First-principles data

Formula & Symmetry & System & Method & Remark & Result \\
\hline
NiPdF6 & R-3, No. 148 & - & GGA-PBEsol & - & largest spin moment on one atom 1.547 μB \\
HfCrCN & P4/mmm, No. 123 & - & HISS & - & largest spin moment on one atom 2.676 μB \\
CoC4N2H4Cl2 & Cmmm & sheet, 3 layers & rVV10 & - & largest spin moment on one atom 0.878 μB \\
FeIn2S4 & I-42m & - & TASK & - & largest spin moment on one atom 3.486 μB \\
LiEuO2 & Pnma & (100) surface, 5.6 Å film & r²SCAN & - & largest spin moment on one atom 6.016 μB \\
scheelite-type UGeO4 & - & - & r²SCAN & - & largest spin moment on one atom 1.983 μB \\
Sn2VS4Se2 & C2/m, No. 12 & 2D sheet, 2 ML & r2SCAN+D3(BJ) & - & largest spin moment on one atom 1.208 μB \\
Cu2LaF6(110) surface & C2/m, No. 12 & 14.7-Å-thick slab & GGA-PBEsol & - & largest spin moment on one atom 0.462 μB \\
MoNa2F6 & P-31m, No. 162 & - & AM05 & - & largest spin moment on one atom 1.693 μB \\
Cu6MoO8 & Pm-3 & neutral Mo-on-Cu antisite, 30-atom cell & r2SCAN+D3(BJ)-ATM & doubtful & largest spin moment on one atom 1.297 μB \\
VKS2O8 & R-3, No. 148 & - & r²SCAN & - & largest spin moment on one atom 1.675 μB \\
manganese(II) nitride & I4/mmm, No. 139 & selenium on the nitrogen site, substituted fraction x = 1/16 & GGA-PBEsol & doubtful: the result may have an error that comes from the set-up or the analysis & largest spin moment on one atom 2.692 μB \\
orthorhombic gadolinium scandate & - & - & PBEsol+SOC & - & largest spin moment on one atom 6.740 μB; largest orbital moment on one atom, in size 0.017 μB \\
KTO & C2/m, No. 12 & neutral lithium interstitial, calculated in a cell of 30 atoms & r2SCAN+rVV10 & doubtful: differences from other cells or methods may come from unequal k-meshes, smearings or other settings & largest spin moment on one atom 0.267 μB \\
CsRb3Cd2Sn2 & Pm & neutral Sn vacancy (8-fold site), 32-atom cell & B1WC & - & largest spin moment on one atom 0.000 μB \\
V2TaHfS8 & P2/m, No. 10 & 2D sheet, 1 monolayer & HSE06+D3(BJ) & - & largest spin moment on one atom 1.626 μB \\